Computed values

1. 4H-silicon carbide in P6₃mc, no. 186, chromium-for-silicon substitution, 4H polytype, charge 0, spin 1, on the quasi-cubic site of Si, about C3v symmetry, nucleus: C with 4 Si at 1.88 to 1.89 Å, 3.64 Å from the atom with the most spin, mean of 6 alike: PBEsol on HSE06 geometries isotropic ¹³C hyperfine coupling a 0.32 MHz, axial ¹³C hyperfine coupling b (A∥ = a + 2b) 0.45 MHz, net spin on the atom (in its Voronoi cell) 0.001 electrons